Simulation summary

ruthenium [P6$_3$/mmc], jump of one solute Mn atom into a neighboring Ru vacancy, 2.7 Å jump with fractional vector 1, 1, 0
functional: RPBE
remark: not checked against measurements
energy barrier: 1.26 eV

CaSi [Cmcm], jump of one host Ca atom into a neighboring Ca vacancy, 3.55 Å jump with fractional vector 0, 0.28, -0.5
functional: r2SCAN meta-GGA
remark: not checked against measurements
energy barrier: 1.24 eV

dinickel silicide [Pnma], jump of one host Ni atom into a neighboring Ni vacancy, 2.54 Å jump with fractional vector -0.5, 0, -0.09, from the 4c Ni site whose nearest neighbor is Si at 2.32 Å to an equivalent one
functional: RPBE
remark: not checked against measurements
energy barrier: 1.20 eV

zirconium trialuminide [I4/mmm], jump of one host Al atom into a neighboring Al vacancy, 2.95 Å jump with fractional vector 0, -0.5, -0.13, from the 4c Al site to the 4e Al site, D023 structure
functional: RPBE
remark: not checked against measurements
energy barrier: 1.12 eV
energy barrier of the reverse jump: 0.99 eV

Zr4Al3 [P6/mmm], jump of one host Zr atom into a neighboring Zr vacancy, 2.8 Å jump with fractional vector 0, 0, -0.52, from the 2e Zr site to an equivalent one
functional: RPBE
remark: not checked against measurements; not relaxed in its magnetic state
energy barrier: 0.30 eV

tantalum [Im$\bar{3}$m], jump of one solute Ga atom into a neighboring Ta vacancy, 2.86 Å jump with fractional vector 0.5, 0.5, 0.5
functional: RPBE
remark: not checked against measurements
energy barrier: 0.43 eV

gold [Fm$\bar{3}$m], jump of one solute V atom into a neighboring Au vacancy, 2.92 Å jump with fractional vector 0, 0.5, 0.5
functional: DFT (PBEsol)
remark: not checked against measurements; sensitive to the k-points; not relaxed in its magnetic state
energy barrier: 0.99 eV

PdAl [P213], jump of one host Al atom into a neighboring Al vacancy, 3.01 Å jump with fractional vector -0.19, 0.31, 0.5
functional: DFT (PBEsol)
remark: not checked against measurements
energy barrier: 1.02 eV

ReAl$_6$ [Cmcm], jump of one host Al atom into a neighboring Al vacancy, 2.66 Å jump with fractional vector 0.35, 0, 0, from the 8e Al site to an equivalent one
functional: RPBE
remark: not checked against measurements
energy barrier: 0.25 eV

Al3Nb [I4/mmm], jump of one host Al atom into a neighboring Al vacancy, 2.88 Å jump with fractional vector -0.5, 0, -0.25, from the 2b Al site to the 4d Al site, D022 structure
functional: r2SCAN meta-GGA
remark: not checked against measurements
energy barrier: 0.87 eV
energy barrier of the reverse jump: 1.32 eV

aluminum [Fm$\bar{3}$m], jump of one solute Zn atom into a neighboring Al vacancy, 2.83 Å jump with fractional vector 0, 0.5, 0.5
functional: DFT (PBEsol)
remark: not checked against measurements
energy barrier: 0.38 eV

platinum silicide [Pnma], jump of one host Si atom into a neighboring Si vacancy, 3.41 Å jump with fractional vector -0.5, 0, 0.33
functional: RPBE
remark: not checked against measurements; the crystal distorts easily, so it may depend on the cell
energy barrier: 1.51 eV

CuAl2 [I4/mcm], jump of one host Al atom into a neighboring Al vacancy, 3.19 Å jump with fractional vector 0.18, -0.5, 0
functional: DFT (PBEsol)
remark: not checked against measurements
energy barrier: 1.07 eV

diplatinum silicide [I4/mmm], jump of one host Si atom into a neighboring Si vacancy, 4.08 Å jump with fractional vector -0.5, 0.5, -0.5
functional: RPBE
remark: not checked against measurements; the jump passes through an intermediate minimum
energy barrier: 3.41 eV

Mo [Im-3m], jump of one solute Ge atom into a neighboring Mo vacancy, 2.73 Å jump with fractional vector 0.5, 0.5, 0.5
functional: RPBE
remark: not checked against measurements
energy barrier: 0.25 eV

tungsten [Im$\bar{3}$m], jump of one solute Ge atom into a neighboring W vacancy, 2.74 Å jump with fractional vector 0.5, 0.5, 0.5
functional: RPBE
remark: not checked against measurements
energy barrier: 0.10 eV

rhodium silicide [Pnma], jump of one host Rh atom into a neighboring Rh vacancy, 3.09 Å jump with fractional vector 0, -1, 0
functional: DFT (PBEsol)
remark: not checked against measurements
energy barrier: 2.77 eV

silver [Fm$\bar{3}$m], jump of one solute Zr atom into a neighboring Ag vacancy, 2.9 Å jump with fractional vector 0, 0.5, 0.5
functional: RPBE
remark: not checked against measurements; may depend on the cell's size
energy barrier: 0.54 eV

niobium disilicide [P6$_2$22], jump of one host Nb atom into a neighboring Nb vacancy, 3.25 Å jump with fractional vector 0.5, 0, -0.33
functional: r2SCAN meta-GGA
remark: not checked against measurements
energy barrier: 4.75 eV

Nb [Im-3m], jump of one solute V atom into a neighboring Nb vacancy, 2.86 Å jump with fractional vector 0.5, 0.5, 0.5
functional: RPBE
remark: not checked against measurements; not relaxed in its magnetic state
energy barrier: 0.70 eV

rhodium metal [Fm$\bar{3}$m], jump of one solute Ni atom into a neighboring Rh vacancy, 2.69 Å jump with fractional vector 0, 0.5, 0.5
functional: RPBE
remark: not checked against measurements; not relaxed in its magnetic state
energy barrier: 1.09 eV

lutetium monosilicide [Cmcm], jump of one host Lu atom into a neighboring Lu vacancy, 3.75 Å jump with fractional vector 0, 0, -1
functional: r2SCAN meta-GGA
remark: not checked against measurements
energy barrier: 3.46 eV

vanadium disilicide [P6$_2$22], jump of one host Si atom into a neighboring Si vacancy, 2.47 Å jump with fractional vector 0.33, 0.16, 0.33
functional: DFT (PBEsol)
remark: not checked against measurements
energy barrier: 0.74 eV

scandium monosilicide [Cmcm], jump of one host Sc atom into a neighboring Sc vacancy, 3.49 Å jump with fractional vector -0.5, -0.22, -0.5
functional: DFT (PBEsol)
remark: not checked against measurements
energy barrier: 2.25 eV

yttrium monosilicide [Cmcm], jump of one host Y atom into a neighboring Y vacancy, 3.84 Å jump with fractional vector 0, 0, -1
functional: RPBE
remark: not checked against measurements
energy barrier: 3.00 eV

Ni2Al3 [P-3m1], jump of one host Al atom into a neighboring Al vacancy, 2.73 Å jump with fractional vector 0.33, 0.67, -0.3, from the 2d Al site to an equivalent one
functional: r2SCAN meta-GGA
remark: not checked against measurements
energy barrier: 0.66 eV

dizirconium silicide [I4/mcm], jump of one host Zr atom into a neighboring Zr vacancy, 3.53 Å jump with fractional vector 0.18, -0.5, 0
functional: DFT (PBEsol)
remark: not checked against measurements; not relaxed in its magnetic state
energy barrier: 2.94 eV